SrZnCdF$_{6}$ (strontium zinc cadmium fluoride) (space group P312) by evGW0@r²SCAN => computed electronic band gap 8.58 eV
B$_{6}$AsP$_{3}$Sb$_{2}$ (space group P1) by PET-OMat-S (machine-learned potential) => longitudinal wave speed c$_{L}$ in a polycrystal 7.666 km s⁻¹, polycrystalline shear wave velocity 4.862 km s⁻¹, Debye temperature from elastic constants 659.5 K
intermetallic ZrAgZn$_{2}$ (space group P4/mmm) by DFT-r2SCAN (remark: doubtful) => average v$_{F}$ 3.641 10⁵ m/s
intermetallic MnFeAl$_{2}$ (space group P4/mmm), -1% equibiaxial strain in (100) by LDA (VWN) => computed electronic band gap 0.00 eV
SrMgPdGe$_{2}$ (strontium magnesium palladium germanide) (space group I-4m2) by DFT-r2SCAN => ρ$_{ph}$(300 K) in the ab plane 16.23 micro-ohm cm, 300 K lattice-scattering resistivity along c 18.96 micro-ohm cm, dimensionless electron–phonon coupling λ$_{el}$-ph 0.266, 300 K electron mean free path 12.06 nm
InGeTe2 (space group R-3m), +0.5% uniaxial strain along [1-100] by DFT-PBEsol (remark: without LO-TO splitting) => highest phonon wavenumber at q = 0 (without LO–TO splitting) 146 cm-1
BaCaCdS$_{3}$ (barium calcium cadmium sulfide) (space group Cmcm) by TASK => computed electronic band gap 3.62 eV
Hf3Cu2Zn (space group P4/mmm) by LAK (remark: doubtful: it includes the strain energy of another functional's geometry) => formation energy per atom -0.10 eV atom⁻¹
HfTi$_{2}$N$_{2}$ (hafnium titanium nitride) (space group Immm), at 7.5 gigapascals by DFT-r2SCAN (remark: without LO-TO splitting) => highest phonon wavenumber at q = 0 (without LO–TO splitting) 638 cm-1
Cs2AuP (space group Cmcm) by DFT-r2SCAN => formation energy per atom -0.59 eV atom⁻¹
intermetallic WNi$_{2}$ (space group Immm), +1% equibiaxial strain in (001) by r²SCAN+rVV10 => computed electronic band gap 0.00 eV
MgLaZn2Ge2 (space group P-3m1) by vdW-DF-cx => D(E) averaged from about 0.2 eV below to about 0.2 eV above E$_{F}$ 0.324 states/eV per atom